First-principles data

[r²SCAN] Fe2Ni2Ir (C2/m) (remark: metallic, and in good metals electrons carry most of the heat): B/G ratio = 2.86, compressional wave velocity = 5.23 km/s, speed of sound (transverse waves) = 2.55 km/s, average sound velocity = 2.87 km/s, Debye temperature = 372 K, κ_min = 1.1 W/(m·K)
[r²SCAN] Mg2PdGa2 (C2/m): N_4d(EF) of Pd in states/(eV·Pd atom) = 0.14, N_4s(EF) of Ga in states/(eV·Ga atom) = 0.064, N_4p(EF) of Ga in states/(eV·Ga atom) = 0.50